Calculated properties

formula, symmetry, case, functional, remark, result
the reaction Si3H8* → SiH3SiH2* + SiH3* on Si-terminated MnP-type RhSi(011) (axes b < a < c) precovered with 4.4 CH2CHCH2 per nm², -, 1.58 nm² cell, r2SCAN+rVV10//rev-vdW-DF2, "the same calculation in rev-vdW-DF2 missed its lab check on clean surfaces' barriers; no saddle, and the path may rise further", "forward barrier on the proposed reaction coordinate, measured from the adsorbed reactant 2.83 eV; E_max of the proposed path vs. gas-phase reactant 2.35 eV"
gaseous ZrCl4(AsH3), -, name: (arsine)tetrachlorozirconium, CCSD(T)//ωB97X-D3(BJ), not checked against measurements, vertical IE 10.49 eV; first adiabatic ionization energy 9.62 eV; EA (vertical) 1.02 eV; adiabatic electron affinity EA_ad 1.50 eV; negative-ion vertical detachment energy 1.90 eV
amorphous In-Zn oxide (In:Zn = 1:2), -, "O atom (bonded to 1 In and 3 Zn; 3.38 Å from the defect) at interstitial H (charge -1; as H on metal; nearest metals Zn at 1.8 Å, In at 2.0 Å, In at 2.1 Å, Zn at 2.9 Å and Zn at 2.9 Å)", HSE06 on r2SCAN geometries, such values missed their lab check; a learned potential made the glass; usually not the lowest form at this charge; includes a lasting rearrangement of the glass, oxygen-17 quadrupolar coupling C_Q -3.22 MHz
(111) face of silicon in which each topmost atom carries one CH3, -, "F atom (in ClF, which has no bond to the surface; bonded to Cl) of reacted ClF3 (split into ClF (with no bond to the surface), CH3F (with CH3 from the slab, with no bond to the surface) and F (on Si)), at a coverage of 0.87/nm²", r2SCAN ΔSCF on r2SCAN+rVV10 geometries, "not checked against measurements; other products may be lower; less sure, as electrons probably drifted into a level that the hole pulls down; a charge-transfer final state, so the main line may lie higher", "F 1s core-level shift vs. the mean of the 3 F atoms bonded to Cl in gas-phase ClF3 -4.32 eV; final-state (screening) contribution to the F 1s binding-energy shift relative to F bonded to Cl in gaseous ClF3, averaged over 3 such atoms -3.65 eV"
the reaction NH* → H* + N* on Al/Cu-terminated η2-CuAl(001) (axes b < c < a), -, -, RPBE//rev-vdW-DF2, -, activation energy from the adsorbed reactant 1.89 eV
gas-phase protolysis Ru(Me-amd)2(CO)2 + HN(CH3)2 → Ru(N(CH3)2)(Me-amd)(CO)2 + HMe-amd, -, "HMe-amd: N,N'-dimethylacetamidine, Me-amd: N,N'-dimethylacetamidinate", transition-state theory with Eckart tunneling on ωB97M-V//ωB97X-D3(BJ) (ωB97X-V for some structures), "this method missed its lab check on rates; in ωB97M-V at 300 °C it's limited by the products' separation, so only an upper bound; overstated, as the saddle lies below the reactants", log₁₀ of the rate coefficient in cm³ molecule⁻¹ s⁻¹ at 100 °C in the high-pressure limit -24.8; log₁₀ of the rate coefficient in cm³ molecule⁻¹ s⁻¹ at 200 °C in the high-pressure limit -21.1; log₁₀ of the rate coefficient in cm³ molecule⁻¹ s⁻¹ at 300 °C in the high-pressure limit -18.7; log₁₀ of the rate coefficient in cm³ molecule⁻¹ s⁻¹ at 400 °C in the high-pressure limit -16.9
reaction of RuH2Cl2 with H2 to form RuH3Cl and HCl in the gas phase, -, -, collision-limit rate theory on CCSD(T)//ωB97X-D3(BJ), "the same calculation in ωB97M-V missed its lab check on rates; no saddle was found, and the real rate may be far lower; a species has a lower, rearranged form; the pair may lose H2 instead; needs a change of spin, so may be far slower; a species is a high-lying singlet, not what would really form", "common logarithm of an upper bound on the second-order rate constant in cm³/molecule/s (100 °C, singlet reaction path, infinite-pressure limit) -23.0; common logarithm of an upper bound on the second-order rate constant in cm³/molecule/s (200 °C, singlet reaction path, infinite-pressure limit) -19.9; common logarithm of an upper bound on the second-order rate constant in cm³/molecule/s (300 °C, singlet reaction path, infinite-pressure limit) -17.8; common logarithm of an upper bound on the second-order rate constant in cm³/molecule/s (400 °C, singlet reaction path, infinite-pressure limit) -16.4"
hexagonal La2O3, "P-3m1, No. 164", "Sb_La center, total magnetization (μB): 1 for q = -1, 0 for q = -2, metastable minimum for q = -2", DFT-HSE06, one charge is never the lowest (negative U); the host also self-traps holes; such values missed their lab check, emission FWHM at 0 K for hole capture in charge state -2 0.44 eV
H at an interstitial site near the interface between (001)-oriented bixbyite In2O3 and an amorphous Al2O3 overlayer, -, "2.3 Å into bixbyite In2O3 from interface 1, bonded to 1 O in charge state +1 and to 2 In in charge state -1", DFT-HSE06, one site in one model; a metastable level; its depth differs with its charge; this method missed its lab check, position of the 0/-1 defect level above the bixbyite In2O3 valence band maximum 1.57 eV; transition level below conduction band of bixbyite In2O3 (0/-1) 1.03 eV; thermodynamic transition level ε(0/-1) relative to the valence band maximum of amorphous Al2O3 1.72 eV; conduction band minimum of amorphous Al2O3 minus the (0/-1) charge transition level 3.71 eV
gas-phase formation of WH2Br3 and AlH2Br from WHBr4 and AlH3 via ligand exchange, -, -, collision theory for hard spheres 5 Å across, "not checked against measurements; no saddle was found, and the real rate may be far lower; the pair may be trapped as a complex", common logarithm of an upper bound on the second-order rate coefficient in cm³ molecule⁻¹ s⁻¹ at 100 °C in the infinite-pressure limit -9.4; common logarithm of an upper bound on the second-order rate coefficient in cm³ molecule⁻¹ s⁻¹ at 200 °C in the infinite-pressure limit -9.3; common logarithm of an upper bound on the second-order rate coefficient in cm³ molecule⁻¹ s⁻¹ at 300 °C in the infinite-pressure limit -9.3; common logarithm of an upper bound on the second-order rate coefficient in cm³ molecule⁻¹ s⁻¹ at 400 °C in the infinite-pressure limit -9.3
amorphous Ga-Zn oxide (Ga:Zn = 1:5), -, "O atom (bonded to 4 Zn; 2.67 Å from the defect) at an O vacancy holding one H (charge -1; as H on metal; the missing O was bonded to 1 Ga and 3 Zn; nearest metals Ga at 1.6 Å, Zn at 1.8 Å, Zn at 2.1 Å, Zn at 2.7 Å and Ga at 3.2 Å)", HSE06 on r2SCAN geometries, "such values missed their lab check; a learned potential made the glass; metals trap two of the electrons, and in HSE06 such forms are almost never as stable as charge +1", oxygen-17 quadrupolar coupling C_Q -3.05 MHz
hydroxylated (-111) facet of m-HfO2 bearing 2.3 terminal and 2.3 bridging OH groups plus 2.3 adsorbed H2O per nm², -, "surface O atom (bonded to H and Hf, and to Mo of the adsorbate; accepting an H bond from O; 0.3 Å below the adsorbate-free surface's top heavy atom) beside intact adsorbed MoF6, at a coverage of 0.76/nm²", r2SCAN on r2SCAN+rVV10 geometries, a bond of the surface opens, "Bader effective charge of oxygen in the ground state -1.21 e; Bader atomic charge q(O) in the core-hole final state, hole charge counted -0.83 e"
GaInO4Zn, "R3m, No. 160", "Rh_In center, ordered model, q = 0, defect density 1e20 cm⁻³, orientational average", PBEsol (partly with r2SCAN force constants) + T-matrix and Boltzmann transport, "the same calculation in r2SCAN missed its lab check; the real, disordered material conducts heat much less well", lattice thermal conductivity (LTC) at T = 200 K 36.6 W/(m·K); lattice thermal conductivity (LTC) at T = 400 K 15.3 W/(m·K); lattice thermal conductivity (LTC) at T = 600 K 9.70 W/(m·K)
amorphous In-Ga-Zn-O (In:Ga:Zn = 4:1:1), -, "In atom (bonded to 5 O; 3.76 Å from the defect) at an O vacancy holding one H (charge -1; as H on metal; the missing O was bonded to 4 In; nearest metals In at 1.8 Å, In at 2.1 Å, In at 2.5 Å, In at 2.5 Å and Ga at 3.4 Å)", DFT-r2SCAN, "such values missed their lab check, which had only other elements; a learned potential made the glass; it may ionize in a larger cell; metals trap two of the electrons, and in HSE06 such forms are almost never as stable as charge +1", ¹¹⁵In quadrupolar coupling constant C_Q 240 MHz; asymmetry parameter of the nuclear quadrupole interaction 0.84
GaN(10-10) surface with one terminal Ga-F bond per top-layer Ga and one terminal N-H bond per top-layer N, -, "etch step *NH + HI(g) → I (on 1 Ga) + *NH-H (HI splitting its H-I bond), 0.99 nm² supercell", HSE06-D3(BJ)//r2SCAN+rVV10, not checked against measurements, E_ads of the reactant (negative if bound) -0.55 eV; product energy minus the sum of the isolated reactant energies 0.80 eV
W-substitutional Y in freestanding ML 2H-WS2, -, -, DFT-HSE06, "the spin is unsure; such sites, shapes and spins missed their lab check", net magnetic moment from spin at q = +1 2 μ_B
zinc-blende AsGa, -, "O_As–Sn_Ga complex, charge +1, spin 1/2, about C3v symmetry, nucleus: Ga with 1 O at 2.03 Å and 3 As at 2.44 to 2.51 Å, 3.82 Å from the atom with the most spin, mean of 3 alike", PBEsol on HSE06 geometries, this charge is never the stable one, net spin within the atom's Voronoi cell 0.013 electrons
a bilayer of GaSe-type GaInS2 (S-Ga-In-S from the bottom) on ZrS2 in AbC BccB stacking, -, "sites lettered from the bottom, anions in capitals, strained to a common lattice", rev-vdW-DF2, not checked against measurements, energy relative to AbC AbbA stacking 18.04 meV per unit cell; interlayer distance between facing atomic planes 3.085 Å; electrostatic potential jump from the vacuum below to the vacuum above -348.7 mV; interlayer shear frequency ωS in the rigid-layer model 13.7 cm⁻¹; rigid-layer compressional mode frequency 33.6 cm⁻¹
the aqueous cleavage of the Ga-Sb bond of GaCl2(H2O)-SbH2 (a cluster model of GaSb) by H3PO4, -, "3 further explicit waters, etchant at 1 mol/L, a path on which the metal first binds the new group", ωB97M-V/SMD//B3LYP-D4, "this method missed its lab check; the metal has fewer neighbors than in many solids, so may react far more easily than its film; the metal may hold too few waters; ωB97M-V's barriers on metals are below measured ones", "gas-phase electronic contribution to the activation free energy at 25 °C 117.1 kJ mol⁻¹; continuum solvation contribution to the Gibbs energy of activation at 25 °C -26.9 kJ mol⁻¹; ZPE part of the Gibbs barrier (25 °C) -8.2 kJ mol⁻¹; ΔH‡_thermal (25 °C, excl. ZPE) -2.0 kJ mol⁻¹; entropy term (-TΔS) of the free energy barrier at 25 °C 4.4 kJ mol⁻¹"
a shorted capacitor of tetragonal (P4mm) PbTiO3 (001) between Ni-ended NiAl(001) electrodes, -, "16 cation planes thick, ending in TiO2 below and PbO above, CsCl-type NiAl strained to fit the film, abrupt single-domain model, polarized away from the top interface", RPBE on r2SCAN+rVV10 geometries, "the same calculation in HSE06 missed its lab check; carriers spilled into the film in r2SCAN+rVV10, so barriers and fields reflect a pinned band edge, not the interface", electron SBH at the interface on the tail side of the polarization vector 0.80 eV; electron injection barrier at the electrode to which the polarization points -0.44 eV; EF − EV at the interface that the polarisation points away from 0.90 eV; Φp (P pointing toward the interface) 2.14 eV
amorphous In-Ga-Zn-O (In:Ga:Zn = 3:1:1), -, "In atom (bonded to 5 O; to 6 O without the defect; 2.58 Å from the defect) at an O vacancy (charge 0; the missing O was bonded to 4 In; nearest metals In at 1.9 Å, In at 2.3 Å, In at 2.6 Å, In at 2.6 Å and In at 2.8 Å)", DFT-r2SCAN, not checked against measurements; a learned potential made the glass; it may ionize in a larger cell; with the core hole its sign may differ, "In 1s binding energy shift in the initial-state approximation, relative to the In mean in the pristine film 0.16 eV; initial-state ΔBE(In 1s) vs. the same atom without the defect 0.04 eV"
NZr, "Fm-3m, No. 225", Ir_i diffusion, RPBE on r2SCAN geometries, not checked against measurements, "migration barrier in all three dimensions 1.06 eV; dissolution energy of Ir at the rate-limiting saddle point (reference: bulk iridium) 9.23 eV; ΔE (true interstitial − most stable form, on a host atom's site) 0.75 eV; Em for the direct interstitial mechanism, solute never residing on a host site 0.31 eV"
amorphous In-Zn mixed oxide with a molar In-to-Zn ratio of 1:5, -, "Zn atom (with a share of the trapped electrons; neighbours O at 1.96, 1.96 and 2.13 Å; nearest metal In at 2.61 Å; 4.0 Å from the defect) at interstitial H (charge -1; as a hydroxyl; nearest metals Zn at 2.3 Å, Zn at 2.3 Å, Zn at 2.5 Å, Zn at 2.5 Å and In at 2.6 Å)", HSE06 ΔSCF on r2SCAN geometries, "not checked against measurements; a learned potential made the glass; it may ionize in a larger cell; metals trap two of the electrons, and in HSE06 such forms are almost never as stable as charge +1; without the cell's charged background, about 0.2 eV higher per unit of positive charge", zinc 2p core-level binding energy minus its mean value in the film without defects 0.07 eV
monoclinic O2Zr, "P2_1/c, No. 14", "C_O–Ga_Zr complex, charge +2, spin 1/2, on the O site with 3 Zr at a mean 2.09 Å, about C1 symmetry, nucleus: O with 1 Ga at 1.93 Å and 3 Zr at 2.14 to 2.29 Å, 3.07 Å from the atom with the most spin", DFT-HSE06, -, local p-channel spin population (PAW-sphere projection) 0.011 electrons
V_O with 2 added H near the m-HfO2(001)/a-SiO2 interface, -, "distance to interface 1 = 5.9 Å, in m-HfO2", DFT-r2SCAN, one site in one model; the passivant doesn't stay bonded at the defect; not checked against measurements, binding energy (positive if bound) relative to 2 separate atoms of interstitial H 4.7 Å into the monoclinic HfO2 (Fermi level at the VBM of monoclinic HfO2) -0.30 eV
a free-standing (0001) film of 7 cation layers cut from wurtzite (P63mc) AlN, -, "2×2 cell, with 3 × (OH⁻ added on the positive face and H⁺ added on the negative face), doped with 1 Lu for Al per 33 Å² cell, dopants in the outermost cation layer at the polarization's positive face", PBEsol on r2SCAN+rVV10 geometries, the same calculation in r2SCAN+rVV10 missed its lab check; includes a lasting rearrangement of the host, "Lu segregation energy relative to the film centre, negative when favourable -2.729 eV per Lu"
bare CoSi2(111) slab whose topmost trilayer is Si–Co–Si, -, "surface Co atom (bonded to 7 Si, and to Al of the adsorbate; 0.6 Å below the adsorbate-free surface's top heavy atom) beside intact adsorbed Al(NMe2)3, at a coverage of 0.91/nm²", r2SCAN ΔSCF on r2SCAN+rVV10 geometries, "its lab check passed, but had no case like this; its calibration, in a metal, may not carry over", "binding energy of the Co 2p3/2 photoemission line (zero at the Fermi level, calibrated using one measured line) 778.57 eV"
AlNTi2, "P6_3/mmc, No. 194", vanadium interstitial defect, PBEsol on r2SCAN geometries, not checked against measurements, "dissolution energy of V, referenced to bulk V 3.32 eV"
antipolar orthorhombic (Pbca) Hf0.5Zr0.5O2 with Lu on 6.25% of the cation sites and compensating vacancies on 1.56% of the O sites, -, "clamped to the polar phase's (001) plane at +2% biaxial strain, in its own lowest orientation, one quasi-random Hf15Zr15Lu2O63 cell", HSE06 on r2SCAN+rVV10 geometries, not checked against measurements, calculated VBM–CBM gap (counting any defect levels) 5.1 eV
In2O3 in the amorphous state, -, "reaction In-O + CH3OH → In-OCH3 + H-O of one molecule with one In-O bond, reaction product at a typical 2.19 Å bond, attacked In 6-fold coordinated by O, leaving O bound to 4 In at 97°, 98° and 99° to the bond", r2SCAN+rVV10, a learned potential made the glass; other bonds change too; the molecule splits at another bond first; the attacked bond doesn't fully break, partial charge of the attacked indium from Bader analysis 1.92 e; net Bader charge on the departing O -1.32 e; Bader charge of the oxygen from the molecule -1.25 e; Bader charge q(H) of the transferred atom 0.66 e
AlCTi2, "P6_3/mmc, No. 194", "vacancy-mediated Ir diffusion, substitutional on the Al site, paired with V_Al", RPBE on r2SCAN geometries, not checked against measurements; activation energies built on it missed their lab check, "migration energy in the (001) plane 0.90 eV; maximum saddle-point energy of the dopant-moving jumps, with the lowest dopant–vacancy pair as zero 0.43 eV"
InGaZnO4 (R3m) with Hf on 4% of the Zn sites (4.9×10²⁰ cm⁻³), -, "crystal with Ga and Zn in separate layers, periodic array of neutral dopants, at the undoped r2SCAN lattice, no spin-orbit coupling", DFT-r2SCAN, not checked against measurements, penetration of the Fermi level into the conduction band of the impurity-free host with as many electrons in a uniform positive background 1.140 eV